Simulation summary

With r2SCAN meta-GGA, we obtain for TaMo3Ga2C2 (space group P3m1) a product of resistivity and electron mean free path along the least favourable axis of 28.4 ×10⁻¹⁶ Ω m². Calculations on cubic MnCoRhGe (space group F-43m) with r2SCAN meta-GGA yield a calculated band gap E$_g$ of 0.00 eV. With r²SCAN+rVV10, we obtain for trigonal Rb$_3$Ag$_2$SnCl$_9$ (space group P-3m1) an absorptive part of the interband relative permittivity at 0.5 eV of 0.96, an absorptive part of the interband relative permittivity at 0.75 eV of 0.98, an absorptive part of the interband relative permittivity at 1 eV of 1.0, an absorptive part of the interband relative permittivity at 1.25 eV of 1.3, an absorptive part of the interband relative permittivity at 1.5 eV of 1.8 and an absorptive part of the interband relative permittivity at 2 eV of 1.1. Calculations on monoclinic Ba$_2$AuZnN (space group P2$_1$/m) with r²SCAN+rVV10 yield an incompressibility of 27 GPa. With r²SCAN+rVV10, we obtain for monoclinic C$_9$H$_{14}$Cl$_6$N$_2$O$_4$ (space group P2$_1$) an electron m* (∥ c) of 1.2 mₑ and an effective electron mass along a* of 20 mₑ. With r2SCAN meta-GGA, we obtain for tetragonal CeThS$_4$ (space group P4/mmm) an average volume per atom of 24.2 Å^3/atom. Calculations on orthorhombic PbLuCuSe$_3$ (space group Cmcm) with r2SCAN meta-GGA (remark: elastically unstable) yield a second-order elastic constant C$_{44}$ of -2.8 GPa, a second-order elastic constant C$_{55}$ of 29.4 GPa and a second-order elastic constant C$_{66}$ of 38.7 GPa. Calculations on monoclinic C$_{11}$H$_{12}$ClN (space group P2$_1$) with r²SCAN+rVV10 yield an electron density-of-states effective mass of 10 mₑ, a N$_C$ (300 K) of 8.3e+20 cm^-3, an energy difference between the first and second conduction bands of 0.00 eV, a hole mass of 4.9 mₑ, a DOS effective mass m*$_{DOS}$ (holes) of 6.5 mₑ and an effective density of states in the valence band at room temperature of 4.2e+20 cm^-3. With r2SCAN meta-GGA, we obtain for tetragonal MgPdAg$_2$ (space group P4/mmm) a L* value of 85, a CIE 1976 a* coordinate of 5, a b* value of 16 and a chroma in the CIE L*a*b* colour space of 17. Calculations on Zr4Bi2AsP (space group P-3m1) with r2SCAN meta-GGA yield a product of resistivity and electron mean free path along the least favourable axis of 63.1 ×10⁻¹⁶ Ω m². With r2SCAN meta-GGA, we obtain for the 151Eu Mössbauer spectrum of EuPt2As2 (space group P4/nmm) a Eu isomer shift relative to EuF$_3$ of -10.6 mm/s, a quadrupolar coupling constant at the Eu nucleus of -1.80 mm/s, a principal EFG component V$_{zz}$ at the Eu site of -1.43 ×10²¹ V/m² and an EFG asymmetry parameter η at the Eu site of 0.06. Calculations on orthorhombic Ba$_3$Pd$_2$Ga$_9$ (space group Immm) with r2SCAN meta-GGA yield a barium 5p occupation number per atom of 5.9, a barycentre of the filled part of the Ba 5p band referenced to the Fermi energy of -13.85 eV, a palladium 4d occupation number per atom of 9.3, a barycentre of the filled part of the Pd 4d band referenced to the Fermi energy of -3.44 eV, a gallium 4s occupation number per atom of 1.2 and a barycentre of the filled part of the Ga 4s band referenced to the Fermi energy of -6.21 eV. With HSE06 hybrid DFT, we obtain for orthorhombic Zn$_2$Te$_3$O$_7$(TeO$_3$) (space group Pnma) a calculated band gap E$_g$ of 3.96 eV. Calculations on tetragonal Ni$_9$CuSb$_2$ (space group P4/mmm) with r2SCAN meta-GGA yield an incompressibility of 190 GPa. Calculations on tetragonal Y$_2$RuZn$_4$ (space group P4/nmm) with r2SCAN meta-GGA yield a ΔE$_f$ of -0.43 eV/atom. With r2SCAN meta-GGA, we obtain for tetragonal FeRh$_2$Pt (space group P4/mmm) a volume magnetization μ$_{0M}$ of 0.90 T and a Fermi-level spin polarization of 13 %. With r2SCAN meta-GGA, we obtain for monoclinic U$_4$PSe$_3$ (space group P2/m) a ħω_p of 2.29 eV, a root mean square (RMS) electron velocity on the Fermi surface of 3.08 ×10⁵ m/s, a λ × ρ$_0$ of 32.3 ×10⁻¹⁶ Ω m², a smallest intraband plasma frequency of 1.12 eV, a largest principal value of ω$_p$ of 2.70 eV and a ρλ along the most favorable axis of 23.8 ×10⁻¹⁶ Ω m². Calculations on Hf2Ge (space group P-62m) with r2SCAN meta-GGA yield a position of the reflectivity dip of 390 nm and a reflectivity at the dip of 37 %. With r²SCAN+U, we obtain for tetragonal Mn$_3$O$_2$F$_4$ (space group P4$_2$/mnm) a ΔE$_f$ of -2.55 eV/atom. Calculations on orthorhombic Na$_2$MgF$_4$ (space group Pbam) with r2SCAN meta-GGA yield an electron density-of-states effective mass of 0.58 mₑ, a N$_C$ (300 K) of 1.1e+19 cm^-3, an energy difference between the first and second conduction bands of 1.36 eV, a hole mass of 7.3 mₑ, a DOS effective mass m*$_{DOS}$ (holes) of 8.3 mₑ and an effective density of states in the valence band at room temperature of 6e+20 cm^-3. Calculations on tetragonal CaNi$_4$Si$_6$ (space group I-42m) with r2SCAN meta-GGA yield a calculated band gap E$_g$ of 0.00 eV. Calculations on Pt2Cu3Ga (space group C2/c) with r2SCAN meta-GGA yield a real relative permittivity (n² − k²) at 633 nm of -6.7 and an imaginary part of the dielectric constant at a wavelength of 633 nm of 19. With HSE06 hybrid DFT, we obtain for triclinic HgGa$_2$SeS$_3$ (space group P1) a calculated minimum direct band gap of 2.38 eV, a calculated E$_g$ (with SOC) of 2.35 eV and a calculated spin-orbit-corrected direct band-gap energy of 2.35 eV. Calculations on monoclinic SnMoF$_5$ (space group C2/c) with r²SCAN+U yield an average Bader volume per Sn atom of 21.6 Å3, an average Bader volume per Mo atom of 12.9 Å3 and an average Bader volume per F atom of 14.4 Å3. With r2SCAN meta-GGA, we obtain for TcSi (space group P213) a position of the reflectivity dip of 400 nm and a reflectivity at the dip of 40 %. With r2SCAN meta-GGA, we obtain for tetragonal MoPt$_{14}$Cu (space group P4/mmm) a Mo 4d PDOS at E$_F$ (states/eV/Mo atom) of 1.28, a Pt 5d PDOS at E$_F$ (states/eV/Pt atom) of 1.11 and a Cu 3d PDOS at E$_F$ (states/eV/Cu atom) of 0.43. Calculations on monoclinic BiSbI$_6$ (space group C2) with r²SCAN+rVV10 yield a hole mass m$_h$ at 10 degrees from [101] of 0.86 mₑ, a b-axis hole mass m$_h$,b of 2.2 mₑ and a hole mass m$_h$ at 11 degrees from [10−1] of 4.6 mₑ. Calculations on orthorhombic ordered ScIn$_{0.25}$Ga$_{0.75}$ (space group Pmm2) with r2SCAN meta-GGA yield a magnetic moment of 0.07 μB/atom. With r2SCAN meta-GGA, we obtain for tetragonal Au$_2$Zn$_2$Sb (space group I4/mmm) a ΔE$_f$ of -0.08 eV/atom. Calculations on Au2ZrTe3 (space group C2/m) with r²SCAN+rVV10 yield a first-neighbor distance r(Au–Te) of 2.66 angstrom and a first-neighbor distance r(Zr–Te) of 2.90 angstrom. Calculations on tetragonal V$_{14}$Al (space group P4$_2$/mnm) with r2SCAN meta-GGA yield a magnetic moment of 0.00 μB/atom. Calculations on trigonal CsCdIrBr$_6$ (space group P312) with r²SCAN+rVV10 yield a principal EFG component V$_{zz}$ at the Cs site of -7.06 ×10²¹ V/m², an EFG asymmetry parameter η at the Cs site of 0.00, a magnitude of the Cs quadrupole coupling constant of 0.586 MHz, a frequency of the uppermost Cs NQR line of 0.125 MHz, a principal EFG component V$_{zz}$ at the Cd site of 2.87 ×10²¹ V/m² and an EFG asymmetry parameter η at the Cd site of 0.00.